Within r²SCAN, Au6Zn (P4/mmm) is found to have an Au 5d orbital occupancy per atom of 9.8, an occupied Au 5d band center relative to the Fermi level of -4.33 eV, a Zn 3d orbital occupancy per atom of 10 and an occupied Zn 3d band center relative to the Fermi level of -7.82 eV.

Rb2PaPu2S6 (C2/m) was studied in r2SCAN+rVV10, where its Rb 4p orbital occupancy per atom equals 6.0, its band center ε_4p − E_VBM of occupied Rb states equals -12.05 eV, its Pa 6d orbital occupancy per atom equals 2.4, its Pa 5f orbital occupancy per atom equals 1.8, its band center ε_5f − E_VBM of occupied Pa states equals -1.34 eV and its Pu 6d orbital occupancy per atom equals 1.9.

Ag3BiTe4 (Pmn21) was studied in r2SCAN+rVV10, where its Ag 4d orbital occupancy per atom equals 9.8, its occupied Ag 4d band center relative to the Fermi level equals -4.16 eV, its Bi 6s orbital occupancy per atom equals 1.8, its occupied Bi 6s band center relative to the Fermi level equals -11.39 eV, its Bi 6p orbital occupancy per atom equals 2.7 and its Te 5s orbital occupancy per atom equals 1.8.

Within r²SCAN, Ca2ScNi9 (R-3m) is found to have a Sc 3d orbital occupancy per atom of 1.8, an occupied Sc 3d band center relative to the Fermi level of -2.47 eV, a Ni 3d orbital occupancy per atom of 8.9 and an occupied Ni 3d band center relative to the Fermi level of -1.93 eV.

Within r2SCAN+rVV10, Y4SiBiSe2 (P2/m) is found to have an Y 4d orbital occupancy per atom of 2.0, a Si 3p orbital occupancy per atom of 3.3, an occupied Si 3p band center relative to the Fermi level of -1.89 eV, a Bi 6s orbital occupancy per atom of 1.5, an occupied Bi 6s band center relative to the Fermi level of -11.39 eV and a Bi 6p orbital occupancy per atom of 3.8.

Within r²SCAN, CoRhAs (F-43m) is found to have a Co 3d orbital occupancy per atom of 7.9, an occupied Co 3d band center relative to the Fermi level of -1.74 eV, a Rh 4d orbital occupancy per atom of 8.3, an occupied Rh 4d band center relative to the Fermi level of -2.98 eV, an As 4s orbital occupancy per atom of 1.5 and an occupied As 4s band center relative to the Fermi level of -12.73 eV.

Within r²SCAN, Ta4CrMn (P4/mmm) is found to have a Ta 5d orbital occupancy per atom of 4.0, an occupied Ta 5d band center relative to the Fermi level of -2.19 eV, a Cr 3d orbital occupancy per atom of 5.3, an occupied Cr 3d band center relative to the Fermi level of -1.40 eV, a Mn 3d orbital occupancy per atom of 6.0 and an occupied Mn 3d band center relative to the Fermi level of -1.76 eV.

Within r2SCAN+rVV10, TlCeHgTe3 (Cmcm) is found to have a Hg 5d orbital occupancy per atom of 9.9, a band center ε_5d − E_VBM of occupied Hg states of -7.51 eV, a Te 5s orbital occupancy per atom of 1.8, a band center ε_5s − E_VBM of occupied Te states of -11.00 eV, a Te 5p orbital occupancy per atom of 4.5 and a band center ε_5p − E_VBM of occupied Te states of -2.24 eV.